Computed values

We ran DFT-r2SCAN on Ba2La2MgTi3O12 (R-3) and found that its formation energy from the elements is -3.49 eV atom⁻¹.
We ran DFT-r2SCAN on Y₆BaSi₃B₆O₂₄F₂ (P3m1) and found that its formation energy from the elements is -3.37 eV atom⁻¹.
When Cs₈O (I4/m) is calculated with DFT-r2SCAN, the formation energy from the elements is -0.32 eV atom⁻¹.
When Li2GaC3 (P-3m1) is calculated with DFT-r2SCAN, the formation energy from the elements is -0.07 eV atom⁻¹.
We ran rev-vdW-DF2 on Ge3Te4 (R-3m) and found that its formation energy from the elements is -0.06 eV atom⁻¹.
We ran DFT-PBEsol on ScCu2Al (Fm-3m) and found that its formation energy from the elements is -0.43 eV atom⁻¹.
When TaTiO₃N (P2₁2₁2₁) is calculated with r2SCANh, the formation energy from the elements is -2.72 eV atom⁻¹.
When Zr4C3Cl2 (P-3m1) is calculated with DFT-r2SCAN, the formation energy from the elements is -1.38 eV atom⁻¹.
When Hf3ZrO (P3m1) is calculated with DFT-PBEsol, the formation energy from the elements is -1.01 eV atom⁻¹.
When Nb₂Be₂O₇ (P1̄) is calculated with DFT-HSE06, the formation energy from the elements is -2.75 eV atom⁻¹.
When PtPd₂CaO₆ (Cmmm) is calculated with DFT-r2SCAN, the formation energy from the elements is -1.17 eV atom⁻¹.
We ran r2SCAN+rVV10 on WO3 (Pnma) and found that its formation energy from the elements is -2.26 eV atom⁻¹. In the lab, WO3 (P21/c) shows a formation enthalpy of -201.45 kcal/mol (298 K, yellow form).
We ran DFT-r2SCAN on TiNb2Al (P42/mmc) and found that its formation energy from the elements is -0.23 eV atom⁻¹.
When Pt₃PdLa₂Li₂O₈ (Pmm2) is calculated with DFT-r2SCAN, the formation energy from the elements is -1.86 eV atom⁻¹.
When beta-cristobalite-type GeO2 (I-42d) is calculated with DFT-HSE06, the formation energy from the elements is -1.69 eV atom⁻¹. In experiments on GeO2 (amorphous), the formation enthalpy is -128.4 kcal/mol (298 K).
We ran DFT-r2SCAN on TiPt₂O₆ (Pnn2) and found that its formation energy from the elements is -1.51 eV atom⁻¹.
We ran r2SCAN+U on DyCuO3 (Pnma) and found that its formation energy from the elements is -2.32 eV atom⁻¹.
We ran DFT-r2SCAN on HfSc₂B₄O (R3̄m) and found that its formation energy from the elements is -1.57 eV atom⁻¹.
We ran r2SCAN+rVV10 on MgCs₂GeTe₄ (I4̄2m) and found that its formation energy from the elements is -0.88 eV atom⁻¹.
When SnHgRa₂ (Amm2) is calculated with DFT-r2SCAN, the formation energy from the elements is -0.57 eV atom⁻¹.
When Be₃CuBS₅ (C222₁) is calculated with DFT-r2SCAN, the formation energy from the elements is -0.90 eV atom⁻¹.
When ordered GaGeTe₀.₅Se₀.₅ (R3m) is calculated with r2SCAN+D4, the formation energy from the elements is -0.35 eV atom⁻¹.
We ran r2SCAN+rVV10 on KBa3Hg2Sb2O12 (Pn-3m) and found that its formation energy from the elements is -1.73 eV atom⁻¹.
We ran DFT-r2SCAN on VScO₄ (P2/c) and found that its formation energy from the elements is -3.08 eV atom⁻¹.
When TaSc₂C₂ (P3̄m1) is calculated with r2SCAN+D4, the formation energy from the elements is -0.78 eV atom⁻¹.
We ran DFT-r2SCAN on BiNa₂SbSe₄ (P2₁/m) and found that its formation energy from the elements is -0.79 eV atom⁻¹.
We ran DFT-r2SCAN on Sc₄As₄S₃ (P3̄m1) and found that its formation energy from the elements is -1.49 eV atom⁻¹.
When Cs₅SiBiAs₂ (Pnma) is calculated with DFT-r2SCAN, the formation energy from the elements is -0.54 eV atom⁻¹.
We ran DFT-HSE06 on ordered Ga₀.₇₅Al₀.₂₅N (Pm) and found that its formation energy from the elements is -0.79 eV atom⁻¹.
When Al₃Os₂ (I4/mmm) is calculated with DFT-r2SCAN, the formation energy from the elements is -0.56 eV atom⁻¹.
When PdCaO₃ (Cmcm) is calculated with DFT-r2SCAN, the formation energy from the elements is -1.68 eV atom⁻¹.
When ordered Sn₀.₅Ge₀.₅Te (Fd3̄m) is calculated with r2SCAN+rVV10, the formation energy from the elements is -0.14 eV atom⁻¹.